Simulation summary

monoclinic PdTa₂S₃Se₃ [Cm, no. 8], 2D sheet, 2 layers by PBE+D3(BJ) (remark: doubtful) => workfunction 5.2 eV
SnCuO2 [P4mm], sheet, 2 layers by LDA (remark: doubtful) => workfunction 5.3 eV
FeB-type manganese monoboride, (001) face, 8.2 Å film by PBE => workfunction 4.8 eV
Pd₃P, (010)-oriented film, about 7 Å thick by PBE => workfunction 4.7 eV